DFT results

YKS$_{2}$ in #166 was studied in r2SCAN+rVV10 shifted to the HSE06 gap, where its ordinary refractive index at 589 nm equals 2.27 and its refractive index along the c axis at 589 nm equals 2.15.

Within r2SCAN+rVV10 shifted to the HSE06 gap, C$_{12}$H$_{24}$CaCl$_{2}$N$_{6}$O$_{7}$ in #5 is found to have a refractive index at 589 nm at 55° to the c axis of 1.57, a refractive index along the b axis at 589 nm of 1.68 and a 589 nm refractive index along an indicatrix axis inclined at 29° to a of 1.71.